Calculated properties

r²SCAN (VASP, on a learned potential's structure, mesh: 2) gives Si hopping along Si⁰-Si²⁺-O at a Si(111)/SiO2 interface, model A (entry 28: Si-Si 2.46 Å, Si-O-Si 136°) an E_f (relative to the atom in c-Si) of 2.20 eV and an energy difference for the hop (final minus initial) of 1.34 eV.